Computed values

Within DFT-HSE06, H on Sb's site in zinc-blende GaSb (space group F-43m) (charge -2, H relaxed off the site, like an interstitial beside a vacancy) (remark: from a small supercell, whose images affect the defect strongly; rough, as an atom is too loosely held to be harmonic) is found to have a radial force constant for the shortest H–Ga contact (counting Ga atoms neighbouring H or its unrelaxed site) of 5.0 eV/Å², a longitudinal force constant between H and the 2nd nearest of the Ga atoms neighboring it or its starting site of 4.3 eV/Å², a H–Sb bond-stretching force constant k (2 closest Sb among the neighbours of H and of its original site) of 0.6 eV/Å² and a k_stretch(H–Ga) for the 3rd–4th closest Ga to H among those adjacent to it or to its initial site of 0.0 eV/Å².

H at the P position (H(P)) in zincblende GaP (charge +2, H relaxed off the site) was studied in DFT-HSE06 (remark: rough, as an atom is too loosely held to be harmonic), where its radial force constant for the shortest H–Ga contact (counting Ga atoms neighbouring H or its unrelaxed site) equals 8.0 eV/Å² and its H–Ga bond-stretching force constant (2nd to 4th closest Ga atoms among the neighbours of H and of its original site) equals -0.6 eV/Å².